{"formula": "Sr6Ca2N4Se", "sg": "No. 160", "case": "+1.6% biaxial strain parallel to (0001), zero out-of-plane strain", "xc": "r²SCAN", "strain-induced change in total energy [meV per atom]": 4.003, "average in-plane stress (tensile positive) [GPa]": 1.449}
{"formula": "Pb3Sn3S4Se2", "sg": "P3m1", "case": "+2% uniaxial strain along [0001], other dimensions held", "xc": "N12", "strain-induced change in total energy [meV per atom]": 0.882, "uniaxial stress (tension positive) [GPa]": 0.751}
{"formula": "francium cesium platinum hydride (Fr3CsPt2H4)", "sg": "No. 38", "case": "+3% biaxial strain parallel to (100), zero out-of-plane strain", "xc": "PBEsol", "strain-induced change in total energy [meV per atom]": 4.777, "average in-plane stress (tensile positive) [GPa]": 0.900}
{"formula": "Ca2CdIBr5", "sg": "No. 8", "case": "uniaxial strain ε = +1.2% along [010]", "xc": "rVV10", "strain-induced change in total energy [meV per atom]": 0.500, "uniaxial stress (tension positive) [GPa]": 0.407}
{"formula": "Cd4Hg2S4TeSe", "sg": "No. 1", "case": "biaxially strained by +4.5% in the (001) plane", "xc": "r²SCAN", "strain-induced change in total energy [meV per atom]": 28.04, "average in-plane stress (tensile positive) [GPa]": 3.580}
{"formula": "half-Heusler YPdSb", "sg": "F-43m", "case": "-3.6% biaxial strain in the (001) plane, other dimensions held", "xc": "r²SCAN", "strain-induced change in total energy [meV per atom]": 47.25, "average in-plane stress (tensile positive) [GPa]": -9.694}
{"formula": "NaGeSb", "sg": "No. 186", "case": "biaxially strained by +2% in the (0001) plane", "xc": "r²SCAN", "strain-induced change in total energy [meV per atom]": 5.430, "average in-plane stress (tensile positive) [GPa]": 1.484}
{"formula": "MgGeN2", "sg": "R-3m", "case": "+3% biaxial strain in the (10-10) plane", "xc": "r²SCAN", "strain-induced change in total energy [meV per atom]": 22.64, "average in-plane stress (tensile positive) [GPa]": 12.42}
{"formula": "tin magnesium selenide (SnMgSe2)", "sg": "No. 186", "case": "ε = +1.6% along [1-100], all other strain components zero", "xc": "rVV10", "strain-induced change in total energy [meV per atom]": 1.183, "uniaxial stress (tension positive) [GPa]": 0.802}
{"formula": "CaLaIn4", "sg": "Imm2", "case": "-2% uniaxial strain along [100]", "xc": "PET-MAD-S 1.6 (machine-learned potential)", "strain-induced change in total energy [meV per atom]": 2.762, "uniaxial stress (tension positive) [GPa]": -1.637}
{"formula": "lithium tin arsenide (LiSnAs)", "sg": "No. 166", "case": "biaxially strained by -1% in the (10-10) plane", "xc": "LDA", "strain-induced change in total energy [meV per atom]": 1.307, "average in-plane stress (tensile positive) [GPa]": -0.884}
{"formula": "4H-SiC", "sg": "No. 186", "case": "+4.5% [0001]/[1-100] shear strain", "xc": "Tersoff (force field)", "strain-induced change in total energy [meV per atom]": 10.42, "shear stress σs [GPa]": 7.145}